First-principles data

According to r2SCAN+SOC, neutral V_Se in CdSeTe2Zn2 (C222, No. 21) (24-atom cell, chemical potentials of the pure elements) (remark: doubtful: it includes the strain energy of another functional's geometry) has a defect formation energy of 3.68 eV.
At the GGA-PBEsol level, a film with its surfaces parallel to the (11-20) planes of AlSr (ca. 9 Å thick, outermost aluminum exchanged for tin) shows a work function of 3.30 eV.
At the vdW-DF-cx level, FrInO2 (I-42d, No. 122) shows a mean electron mass of 0.26 electron masses.
At the HSE12s level, a BPt2Rh(100) slab (Pmmn, No. 59) (t_film = 4.2 Å) shows a density of states within about 0.2 eV of the Fermi level of 0.542 states/eV per atom.
At the HSE06+D3(BJ) level, an atomically thin sheet of Hf3S8Sn (P2/m, No. 10) (1L nanosheet) shows a calculated band gap of 1.79 eV.
At the HSE06 hybrid DFT level, Pd14SnZr (P4/mmm, No. 123) shows a density of states within about 0.4 eV of the Fermi level of 0.610 states/eV per atom.
At the HSE06 hybrid DFT level, the (11-20) surface of B2PSb (R3m) (8.6 Å film) shows an ionization potential of 5.24 eV.
At the mBEEF level, W_Ta (site 1 of 3) in Al3Ta5 (Cmmm, No. 65) (substituted fraction x = 1/20) shows a density of states within about 0.4 eV of the Fermi level of 0.573 states/eV per atom.
According to GGA-PBEsol, MgSSe2TeZn3 (Cm, No. 8) has a volume of 23.8 Å³ per atom.
According to HSE06 hybrid DFT, the (10-11) surface of In2Se (P-3m1) (8.9 Å film) (remark: doubtful: it includes the strain energy of another functional's geometry) has a surface energy of 0.27 J/m².
According to r2SCAN meta-GGA, Sc_Nb in Co2Nb (Fd-3m, No. 227) (substituted fraction x = 1/8) (remark: doubtful) has a net spin moment of the cell of 24.85 μB and a largest spin moment on one atom of 1.642 μB.
According to GGA-PBEsol, Pt4Rh4Ru (I4/mmm, No. 139) has an energy of formation of -0.02 eV per atom.